LDA gives CuAgLa₂Si₂ (space group #187) (-0.8% uniaxial strain along [0001]) a density of states within about 0.2 eV of the Fermi level of 0.634 states/eV per atom.

PBEsol gives γ-AlLiO₂ (-0.8% biaxial strain in the (001) plane) a static permittivity of 6.1.

PBE gives SnTi₂Ba₃O₉ (space group #38) an energy of formation of -2.81 eV/atom.

PBE gives an ultrathin sheet of MoSTe (remark: doubtful) an ionization energy of 4.39 eV.

r2SCAN gives SnSb₂O₆ (space group #146) (R3 order with 45% unlike pairs) an energy relative to the R3 order with 50% unlike pairs of -9.143 meV/atom.

PBEsol gives B2 ZrRu (space group Pm-3m) (+2.4% biaxial strain in the (001) plane) (remark: without LO-TO splitting) a top optical phonon of 175 cm-1.

PBEsol predicts that Ni₂Pt₂SiGe₃ (space group #6) (-2% biaxial strain in the (001) plane) has a lattice constant a of 5.330 Å, a lattice constant b of 3.486 Å, a lattice constant c of 6.086 Å, a density of 11.07 g/cm³, a mean distance to the nearest neighbour of 2.355 Å and a shortest distance from Ni to its first shell of neighbours of 2.256 Å.

PBEsol gives Zn₂CdMgS₄ (space group #156) a density of 3.848 g/cm³, a mean distance to the nearest neighbour of 2.366 Å, a lattice constant a of 3.911 Å, a lattice constant c of 25.79 Å and a mean distance from the S site to its 4 nearest neighbours of 2.405 Å.